First-principles data

[r²SCAN] MgPd3Au3 in P63/m: palladium 4d density of states at the Fermi energy per eV per palladium atom = 0.28, gold 5d density of states at the Fermi energy per eV per gold atom = 0.088